According to transition-state theory on r²SCAN+rVV10, the reaction [C2H5S]* + Ru(EtCp)2 → EtCp* + [C2H5S]Ru(EtCp) (Ru(EtCp)2 = bis(ethylcyclopentadienyl)ruthenium) at a full inhibitor layer of diethyl disulfide (bound by Et2S2 → 2 C2H5S*; 2.8 per nm²), less one molecule per cell, on bare TiN(100) (1.78 nm² cell, gas at 10 Pa) (remark: not checked against measurements; from a constrained structure, not a true saddle; the constraint may raise the top; with estimated vibrations) has a log10 of the net turnover frequency in s⁻¹ at 150 °C, neglecting competing reactions of -22.8, a log10 of the net turnover frequency in s⁻¹ at 250 °C, neglecting competing reactions of -18.6 and a log10 of the net turnover frequency in s⁻¹ at 350 °C, neglecting competing reactions of -15.7.
At the transition-state theory on rev-vdW-DF2//r²SCAN+rVV10 level, the reaction Hf(NMe2)4 → HfC8H24N4(H)* (in which the surface's O-H bond parts, with what it took from the surface in brackets; Hf(NMe2)4 = tetrakis(dimethylamido)hafnium) at a full inhibitor layer of benzoic acid (bound by PhCOOH + OH* → C7H5O2* + H2O; 5.0 per nm²) on non-crystalline HfO2 with 6.7 surface OH groups per square nanometer (10 Pa gas pressure, 1.19 nm² cell) (remark: not checked against measurements; a surface atom is drawn up, over an unknown barrier; from a constrained structure, not a true saddle; one patch of a glass that a learned potential made; the final products' energy is unknown; with estimated vibrations) shows a log10 of the net turnover frequency in s⁻¹ at 150 °C, neglecting competing reactions of -44.6, a log10 of the net turnover frequency in s⁻¹ at 250 °C, neglecting competing reactions of -37.2 and a log10 of the net turnover frequency in s⁻¹ at 350 °C, neglecting competing reactions of -32.0.
According to transition-state theory on ωB97M-V//r²SCAN+rVV10, the reaction Ru(cymene)(chd·H)* + H2 → Ru(chd·H)(H2)* + cymene (with the co-reactant's H-H bond parted) on hydroxylated monoclinic ZrO2(-111), with 4.5 bridging OH per nm², carrying the product of O-H* + Ru(cymene)(chd) → O-Ru(cymene)(chd·H)* (10 Pa gas pressure, 1.33 nm² cell) (remark: not checked against measurements; a higher saddle may lie on the way; a lower path may exist; the adsorbed product is no minimum; the saddle covers only part of the step) has a log10 of the net turnover frequency in s⁻¹ at 150 °C, neglecting competing reactions of -14.7, a log10 of the net turnover frequency in s⁻¹ at 250 °C, neglecting competing reactions of -10.2, a log10 of the net turnover frequency in s⁻¹ at 350 °C, neglecting competing reactions of -7.2 and a log10 of the net turnover frequency in s⁻¹ at 450 °C, neglecting competing reactions of -5.0.
According to transition-state theory on rev-vdW-DF2//r²SCAN+rVV10, the reaction Si-H* + Hf(MeCp)2Me(OMe) → Si-Hf(MeCp)2(OMe)* + CH4 (Hf(MeCp)2Me(OMe) = methoxo(methyl)bis(methylcyclopentadienyl)hafnium) on α-cristobalite SiO2(101) slab with 4.9 Si-H terminations per nm² of surface (10 Pa gas pressure, 1.63 nm² cell) (remark: this method missed its lab check on sticking probabilities; with estimated vibrations) has a log10 of the net turnover frequency in s⁻¹ at 150 °C, neglecting competing reactions of -18.9, a log10 of the net turnover frequency in s⁻¹ at 250 °C, neglecting competing reactions of -16.1, a log10 of the net turnover frequency in s⁻¹ at 350 °C, neglecting competing reactions of -14.2 and a log10 of the net turnover frequency in s⁻¹ at 450 °C, neglecting competing reactions of -12.8.
According to transition-state theory on optB88-vdW//r²SCAN+rVV10, the reaction Mo(C6H6)2 → Mo(C6H6)* + C6H6* at a full inhibitor layer of butanethiol (bound by BuSH → C4H9S* + ½ H2; 6.1 per nm²), less one molecule per cell, on clean W(110) surface (10 Pa gas pressure, 1.48 nm² cell) (remark: not checked against measurements; a structure isn't fully relaxed; from a constrained structure, not a true saddle; the final products' energy is unknown; the inhibitors move aside, over an unknown barrier; the reference layer relaxed to a lower form; the top may be a constrained point on the way into the layer; with estimated vibrations) has a log10 of the net turnover frequency in s⁻¹ at 150 °C, neglecting competing reactions of -61.9, a log10 of the net turnover frequency in s⁻¹ at 250 °C, neglecting competing reactions of -50.2 and a log10 of the net turnover frequency in s⁻¹ at 350 °C, neglecting competing reactions of -42.2.
At the transition-state theory on r²SCAN+rVV10 level, the reaction Ru(tmm)(CO)3 → Ru(tmm)(CO)2* + CO (Ru(tmm)(CO)3 = tricarbonyl(trimethylenemethane)ruthenium) at a full inhibitor layer of butylphosphonic acid (bound by BuPO3H2 + OH* → PC4H10O3* + H2O; 4.7 per nm²) on amorphous Ta2O5 with 4.7 OH per nm² (1.27 nm² cell, gas at 10 Pa) (remark: not checked against measurements; a structure isn't fully relaxed; from a constrained structure, not a true saddle; one patch of a glass that a learned potential made; other bonds change too; the final products' energy is unknown; the inhibitors move aside, over an unknown barrier; the slab has a lower form; with estimated vibrations) shows a log10 of the net turnover frequency in s⁻¹ at 150 °C, neglecting competing reactions of -111.2, a log10 of the net turnover frequency in s⁻¹ at 250 °C, neglecting competing reactions of -90.1 and a log10 of the net turnover frequency in s⁻¹ at 350 °C, neglecting competing reactions of -75.8.
At the transition-state theory on rev-vdW-DF2//r²SCAN+rVV10 level, the reaction Ru(cymene)(chd) → Ru(cymene)* + chd (Ru(cymene)(chd) = (1,3-cyclohexadiene)(p-cymene)ruthenium) on a-Si3N4 with an areal density of 4.3 per nm² for NH2 and 4.3 per nm² for NH (10 Pa gas pressure, 1.16 nm² cell) (remark: this method missed its lab check on sticking probabilities; a lower path may exist; its edge-sharing tetrahedra may be unusually reactive; one patch of a glass that a learned potential made; the slab has a lower form) shows a log10 of the net turnover frequency in s⁻¹ at 150 °C, neglecting competing reactions of -26.7 and a log10 of the net turnover frequency in s⁻¹ at 250 °C, neglecting competing reactions of -22.0.
At the transition-state theory on HSE06-D3(BJ)//r²SCAN+rVV10 level, the reaction O-H* + Ru(EtCp)2 → O-Ru(EtCp)* + EtCpH (Ru(EtCp)2 = bis(ethylcyclopentadienyl)ruthenium) on OH-terminated wurtzite ZnO(0001) with a bridging hydroxyl density of 5.6 nm⁻² (10 Pa gas pressure, 1.08 nm² cell) (remark: r2SCAN+rVV10 missed its lab check on sticking probabilities; a higher saddle may lie on the way; the polar slab has an unscreened field) shows a log10 of the net turnover frequency in s⁻¹ at 150 °C, neglecting competing reactions of -13.2, a log10 of the net turnover frequency in s⁻¹ at 250 °C, neglecting competing reactions of -10.2, a log10 of the net turnover frequency in s⁻¹ at 350 °C, neglecting competing reactions of -8.7 and a log10 of the net turnover frequency in s⁻¹ at 450 °C, neglecting competing reactions of -7.6.
According to transition-state theory on rev-vdW-DF2//r²SCAN+rVV10, the reaction Mn(EtCp)2 → C14H17Mn* + H* (by C-H scission; Mn(EtCp)2 = bis(ethylcyclopentadienyl)manganese) on clean Ru(0001) surface (10 Pa gas pressure, 1.01 nm² cell) (remark: this method missed its lab check on sticking probabilities; crowded by its periodic images; other bonds change too; the adsorbed molecule has a nearly broken bond; the gas's spin state is unsure) has a log10 of the net turnover frequency in s⁻¹ at 150 °C, neglecting competing reactions of 4.2, a log10 of the net turnover frequency in s⁻¹ at 250 °C, neglecting competing reactions of 4.2, a log10 of the net turnover frequency in s⁻¹ at 350 °C, neglecting competing reactions of 4.1 and a log10 of the net turnover frequency in s⁻¹ at 450 °C, neglecting competing reactions of 4.1.
According to transition-state theory on rev-vdW-DF2//r²SCAN+rVV10, the reaction [C6H5FN]* + HfCl4 → Cl* + [C6H5FN]HfCl3 at a full inhibitor layer of FC6H4NH2 (bound by FC6H4NH2 → C6H5NF* + ½ H2; 5.4 per nm²), less one molecule per cell, on bare Cu(111) (1.48 nm² cell, gas at 10 Pa) (remark: not checked against measurements; a lower path may exist; from a constrained structure, not a true saddle; the separated products may be too high; the top may be a constrained point on the way into the layer; with estimated vibrations) has a log10 of the net turnover frequency in s⁻¹ at 150 °C, neglecting competing reactions of -14.6, a log10 of the net turnover frequency in s⁻¹ at 250 °C, neglecting competing reactions of -11.7 and a log10 of the net turnover frequency in s⁻¹ at 350 °C, neglecting competing reactions of -9.7.
According to transition-state theory on rev-vdW-DF2//r²SCAN+rVV10, the reaction O-H* + SiMe2(NMe2)2 → O-SiMe2(NMe2)* + HNMe2 (SiMe2(NMe2)2 = bis(dimethylamino)dimethylsilane) on amorphous Al2O3 with 7.2 OH per nm² (1.11 nm² cell, gas at 10 Pa) (remark: this method missed its lab check on sticking probabilities; one patch of a glass that a learned potential made; the slab has a lower form) has a log10 of the net turnover frequency in s⁻¹ at 150 °C, neglecting competing reactions of -0.2, a log10 of the net turnover frequency in s⁻¹ at 250 °C, neglecting competing reactions of -1.2 and a log10 of the net turnover frequency in s⁻¹ at 350 °C, neglecting competing reactions of -1.8.
According to transition-state theory on rev-vdW-DF2//r²SCAN+rVV10, the reaction C4H7O* + H2 → C4H8O + H* at a full inhibitor layer of butanoic acid (bound by nPrCOOH → C4H7O* + O* + ½ H2; 3.9 per nm²) on clean Mo(110) surface (10 Pa gas pressure, 1.54 nm² cell) (remark: r2SCAN+rVV10 missed its lab check on layers' densities and losses; the loss may only thin the layer; the top comes before the co-reactant splits; with estimated vibrations) has a log10 of the net turnover frequency in s⁻¹ at 150 °C, neglecting competing reactions of -7.5, a log10 of the net turnover frequency in s⁻¹ at 250 °C, neglecting competing reactions of -4.5, a log10 of the net turnover frequency in s⁻¹ at 350 °C, neglecting competing reactions of -2.5 and a log10 of the net turnover frequency in s⁻¹ at 450 °C, neglecting competing reactions of -1.1.
According to transition-state theory on rev-vdW-DF2//r²SCAN+rVV10, the reaction Si-H* + HfCp(NMe2)3 → Si-Hf(C5H5)(NMe2)2* + HNMe2 (HfCp(NMe2)3 = (cyclopentadienyl)tris(dimethylamido)hafnium) on (2×1)-reconstructed Si(100) with each dimer capped by one NH2 and one H (NH2 groups all on the same side of the row) (10 Pa gas pressure, 1.18 nm² cell) (remark: this method missed its lab check on sticking probabilities; a lower path may exist; with estimated vibrations) has a log10 of the net turnover frequency in s⁻¹ at 150 °C, neglecting competing reactions of -7.2, a log10 of the net turnover frequency in s⁻¹ at 250 °C, neglecting competing reactions of -6.8, a log10 of the net turnover frequency in s⁻¹ at 350 °C, neglecting competing reactions of -6.5 and a log10 of the net turnover frequency in s⁻¹ at 450 °C, neglecting competing reactions of -6.3.
At the transition-state theory on r²SCAN+rVV10 level, the reaction [C2H3O2]* + MoCl5 → Cl* + [C2H3O2]MoCl4* at a full inhibitor layer of acetic acid (bound by AcOH + OH* → C2H3O2* + H2O; 4.1 per nm²), less one molecule per cell, on amorphous MoO3 with 4.1 OH/nm² (model of the native oxide on Mo) (10 Pa gas pressure, 1.46 nm² cell) (remark: not checked against measurements; a structure isn't fully relaxed; an unconfirmed saddle; one patch of a glass that a learned potential made; the product can fall back, so it assumes a further step that takes 1 s; the reference layer relaxed to a lower form; with estimated vibrations) shows a log10 of the net turnover frequency in s⁻¹ at 250 °C, neglecting competing reactions of -8.1, a log10 of the net turnover frequency in s⁻¹ at 400 °C, neglecting competing reactions of -9.3 and a log10 of the net turnover frequency in s⁻¹ at 550 °C, neglecting competing reactions of -10.1.
According to transition-state theory on r²SCAN+rVV10, the reaction MoOCl4 → MoOCl3* + Cl* on non-crystalline InGaZnO4 with 6.9 surface OH groups per square nanometer (10 Pa gas pressure, 1.16 nm² cell) (remark: this method missed its lab check on sticking probabilities; a higher saddle may lie on the way; includes a rearrangement of the surface; one patch of a glass that a learned potential made; other bonds change too; the adsorbed molecule has a nearly broken bond; the product can fall back, so it assumes a further step that takes 1 s; the product may have a lower form; the slab has a lower form) has a log10 of the net turnover frequency in s⁻¹ at 150 °C, neglecting competing reactions of -4.1, a log10 of the net turnover frequency in s⁻¹ at 250 °C, neglecting competing reactions of -3.4, a log10 of the net turnover frequency in s⁻¹ at 350 °C, neglecting competing reactions of -2.9 and a log10 of the net turnover frequency in s⁻¹ at 450 °C, neglecting competing reactions of -2.5.
At the transition-state theory on r²SCAN+rVV10 level, the reaction Hf(NMe2)4 → Hf(NMe2)3* + NMe2* (Hf(NMe2)4 = tetrakis(dimethylamido)hafnium) on clean (110)-oriented RuO2 surface (10 Pa gas pressure, 1.18 nm² cell) (remark: this method missed its lab check on sticking probabilities; an upper limit; no saddle was found; r2SCAN+rVV10's magnetism here may be an artefact) shows a log10 of the net turnover frequency in s⁻¹ at 150 °C, neglecting competing reactions of 4.1, a log10 of the net turnover frequency in s⁻¹ at 250 °C, neglecting competing reactions of 4.1, a log10 of the net turnover frequency in s⁻¹ at 350 °C, neglecting competing reactions of 4.0 and a log10 of the net turnover frequency in s⁻¹ at 450 °C, neglecting competing reactions of 4.0.